First-principles data

| compound | space group | case | theory | remark | result |
|---|---|---|---|---|---|
| 4H-SiC | P63mc | P on C's site next to a vacancy of C, on the quasi-cubic site of C and the quasi-cubic site of C, net spin 0 μB at charge +3 and 1 μB at charge +2 | r2SCAN | the pair isn't bound at some charges; such barriers missed their lab check, and real ones can be far lower | Marcus-theory energy barrier to electron capture, initial charge +3 1.27 eV; classical hole trapping barrier from configuration-coordinate potential energy curves, defect charge +2 before capture 0.00 eV; nonradiative hole capture barrier in the Marcus approximation, charge state +2 before capture 0.00 eV |
| ordered Hf0.5Zr0.5O2 | Pc, #7 | W_Hf–H_i, total magnetic moment 1 μB for q = +2 and 2 μB for q = +1, metastable configuration at q = +1 | r2SCAN | the pair isn't bound at some charges; such barriers missed their lab check, and real ones can be far lower | Marcus-theory energy barrier to electron capture, initial charge +2 0.30 eV |
| hexagonal GaN | - | Ge_Ga–v_N, total magnetic moment 0 μB for q = +2 and 1 μB for q = +1, metastable configuration at q = +1 | DD-r2SCAN | the pair isn't bound at some charges; such barriers missed their lab check, and real ones can be far lower | Marcus-theory energy barrier to electron capture, initial charge +2 0.06 eV; classical hole trapping barrier from configuration-coordinate potential energy curves, defect charge +1 before capture 1.30 eV; nonradiative hole capture barrier in the Marcus approximation, charge state +1 before capture 0.84 eV |
| monoclinic HfO2 | P21/c | Si on Hf's site next to W on Hf's site, net spin 0 μB at charge +2 and 1 μB at charge +1 | r2SCAN | such barriers missed their lab check, and real ones can be far lower | Marcus-theory energy barrier to electron capture, initial charge +2 0.42 eV |
| zinc-blende SiGe | F-43m | Ga on Si's site next to a vacancy of Ge, an ordered alloy, net spin 1 μB at charge 0 and 2 μB at charge -1 | HISS | the same atoms are lower as another defect; the spin is unsure; the carrier changes its orbital on the way; such barriers missed their lab check, and real ones can be far lower | Marcus-theory energy barrier to electron capture, initial charge 0 0.52 eV; nonradiative hole capture barrier in the Marcus approximation, charge state -1 before capture 0.20 eV |
| C | Fd-3m | Y on C's site, net spin 0 μB at charge +1 and 1 μB at charge 0 | r2SCAN | the spin is unsure; may be a broken-symmetry spin state; such barriers missed their lab check, and real ones can be far lower | nonradiative hole capture barrier in the Marcus approximation, charge state 0 before capture 1.28 eV |
| monoclinic ZrO2 | - | Zn_Zr center, spin magnetic moments of 1 and 0 μB in charge states -1 and -2, respectively | HSE06 | one charge is never the lowest (negative U); from an extrapolated curve; such barriers missed their lab check, and real ones can be far lower | Marcus-theory energy barrier to electron capture, initial charge -1 1.70 eV |
| hexagonal La2O3 | - | N_O center, total magnetic moment 0 μB for q = +1 and 1 μB for q = 0, metastable configuration at q = 0 | r2SCAN | one charge is never the lowest (negative U); the host also self-traps holes; from an extrapolated curve; such barriers missed their lab check, and real ones can be far lower | nonradiative hole capture barrier in the Marcus approximation, charge state 0 before capture 1.77 eV |
| diamond cubic Si | Fd-3m | Ga on Si's site next to Ga on Si's site, net spin 0 μB at charge 0 and 1 μB at charge -1 | HISS | such barriers missed their lab check, and real ones can be far lower | Marcus-theory energy barrier to electron capture, initial charge 0 0.08 eV; nonradiative hole capture barrier in the Marcus approximation, charge state -1 before capture 0.08 eV |
| beta-Si3N4 | P63/m | Hf on Si's site next to a vacancy of N, on the N site with 3 Si neighbours at a mean 1.73 Å, net spin 0 μB at charge +1 and 1 μB at charge 0 | HSE06 | such barriers missed their lab check, and real ones can be far lower | Marcus-theory energy barrier to electron capture, initial charge +1 2.24 eV; classical hole trapping barrier from configuration-coordinate potential energy curves, defect charge 0 before capture 0.63 eV; nonradiative hole capture barrier in the Marcus approximation, charge state 0 before capture 0.49 eV |
| tetragonal HfSiO4 | I41/amd, #141 | Si_Hf center, spin magnetic moments of 0 and 1 μB in charge states 0 and -1, respectively | r2SCAN | other motions may carry the capture; from an extrapolated curve; such barriers missed their lab check, and real ones can be far lower | nonradiative hole capture barrier in the Marcus approximation, charge state -1 before capture 0.57 eV |
| α-quartz SiO2 | P3221 | Zr on Si's site next to interstitial O, net spin 2 μB at charge +2 and 1 μB at charge +1 | HISS | it has rearranged away from the named sites; one vibration describes it poorly; from an extrapolated curve; such barriers missed their lab check, and real ones can be far lower | nonradiative hole capture barrier in the Marcus approximation, charge state +1 before capture 0.09 eV |
| wurtzite ZnO | P63mc | Ni on Zn's site, net spin 3 μB at charge +1 and 2 μB at charge 0 | DD-r2SCAN | such barriers missed their lab check, and real ones can be far lower | Marcus-theory energy barrier to electron capture, initial charge +1 0.29 eV; nonradiative hole capture barrier in the Marcus approximation, charge state 0 before capture 0.02 eV |
| beta-Ga2O3 | C2/m, #12 | Ta_Ga center, 6-fold O-coordinated Ga site, mean distance 2.00 Å, total magnetic moment 0 μB for q = +2 and 1 μB for q = +1 | DD-r2SCAN | the host also self-traps holes; such barriers missed their lab check, and real ones can be far lower | nonradiative hole capture barrier in the Marcus approximation, charge state +1 before capture 2.44 eV |
| zinc blende GaAs | - | Pd_Ga center, spin magnetic moments of 2 and 1 μB in charge states -1 and -2, respectively | HISS | the spin is unsure; such barriers missed their lab check, and real ones can be far lower | Marcus-theory energy barrier to electron capture, initial charge -1 0.17 eV; nonradiative hole capture barrier in the Marcus approximation, charge state -2 before capture 1.84 eV |
| rutile SnO2 | - | Ca_Sn center, spin magnetic moments of 2 and 1 μB in charge states 0 and -1, respectively | DD-r2SCAN | the carrier changes its orbital on the way; such barriers missed their lab check, and real ones can be far lower | Marcus-theory energy barrier to electron capture, initial charge 0 0.25 eV; nonradiative hole capture barrier in the Marcus approximation, charge state -1 before capture 0.01 eV |